a-SiO$_2$ with a free-OH surface coverage of 1.4 groups/nm², etch step (*O)3Si(OH) + HCl(g) → (*O)3SiCl + H2O(g) (HCl replacing OH), initial d(Si-O) = 1.62, 1.64, 1.64, 1.66 Å at the reacting Si, 1.62 Å bond broken, cell area 1.45 nm² | rev-vdW-DF2//r2SCAN+rVV10 (remark: r2SCAN+rVV10 missed its lab check on barriers; one patch of a glass that a learned potential made; one site of one small amorphous model; other bonds change too; the surface is metastable, as it has a lower form) | activation energy E$_a$ with respect to the adsorbed reactant state 1.22 eV | ΔE$_{overall}$ (maximum of later-state minus earlier-state energy, incl. desorption) 1.22 eV
baddeleyite-type hafnia, Al dopant on a Hf site neighboring a W dopant on a Hf site, charge -1, spin 1, about C1 symmetry, nucleus: Hf with 7 O at 2.02 to 2.32 Å, 3.35 Å from the atom with the most spin | PBEsol on HSE06 geometries | ∫(ρ↑ − ρ↓) dV over the atom's Voronoi cell 0.010 electrons
RuCl₂(CO)₃ adsorbed on NH-precovered Ru(0001) with 7.9 NH per nm², cell cross-section 1.02 nm^2 | optB88-vdW//rev-vdW-DF2 (remark: the same calculation in rev-vdW-DF2 missed its lab check on clean surfaces; the layer rearranges into a higher form than its reference, and a lower one may exist) | E$_{ads}$ (negative if bound) -3.34 eV
monoclinic gallium(III) oxide, W dopant on a Ga site, Ga octahedral site, q=+2, 1 unpaired e⁻, no phonon scattering by free carriers, 1E20 cm-3, axes ordered b < c < a | PBEsol (partly with r2SCAN force constants) + T-matrix and Boltzmann transport (remark: the same calculation in r2SCAN missed its lab check on dopants that give free carriers; the defect's scattering is probably a little low; leaves out scattering by the defect's spin or reorientation) | κ$_{ph}$ (∥ a, 300 K) 10.1 W m-1 K-1 | κ$_{ph}$ (∥ b, T = 300 K) 16.3 W m-1 K-1 | lattice thermal conductivity κ$_L$ along c* at 300 K 13.1 W m-1 K-1
otherwise H-passivated (111) surface of Si, band of the Ge-Cl stretch of Cl bonded to Ge (one mode per cell) at the reacting site before the step Cl* + H* → HCl(g) (at two neighbouring top atoms (Ge-Cl and Ge-H)), supercell cross-section 1.2 nm² | rev-vdW-DF2 | harmonic wavenumber 358 1/cm
reaction Mo(EtCp)* → Mo* + (EtCp)* on Mo(110) | harmonic transition-state theory on optB88-vdW//rev-vdW-DF2 (remark: the same calculation in rev-vdW-DF2 missed its lab check on barriers; an adsorbate's ring lies on the surface, and has nearly left its metal) | log10(k$_f$/s⁻¹) at 200 °C 10.6 | log10(k$_f$/s⁻¹) at 300 °C 11.0 | log10(k$_f$/s⁻¹) at 400 °C 11.3
monoclinic zirconium dioxide, Ni dopant on a Zr site, charge 0, spin 1, about C1 symmetry, nucleus: Zr with 7 O at 2.05 to 2.28 Å, 3.87 Å from the atom with the most spin | DD-PBE0 on HSE06 geometries (remark: not checked against measurements; a lower, rearranged state exists) | ⁹¹Zr quadrupole coupling constant C$_Q$ -34.8 MHz
the gas-phase protolysis Co(CH2CHCH2)(CO)3 + (CH3)3CNH2 → Co((CH3)3CNH)(CO)3 + CH3CHCH2 | ωB97X-D3(BJ) | r(Co–C) of the reacting bond in the first reactant 1.99 Å | Co-C Mayer BO (reacting bond, reactant 1) 1.93 | Hirshfeld atomic charge on cobalt in reactant 1 -0.02 e | R_H–N (reacting bond in reactant 2) 1.02 Å | BO_Mayer(H–N) of the reacting bond in reactant 2 0.99
bare Rh(111), ordered monolayer of the carboxylic acid C9H18O2 (R-COOH → RCOO* + ½ H2, R = octyl), 4.02 molecules per nm², 1 per cell | optB88-vdW on rev-vdW-DF2 geometries (remark: not checked against measurements) | energy change per molecule on reaction of the gas with the uncoated surface (negative if energy is released) -1.81 eV